DFT results

Q: What does a search for hops corrected in HSE06 (with a learned potential, which alone relaxed some or all structures) give for AgBI4 in #82 (ion: Ag, by: vacancy, directions: 1)?
A: The migration barrier for Ag by vacancies along the easiest path, by HSE06 is 0.44 eV.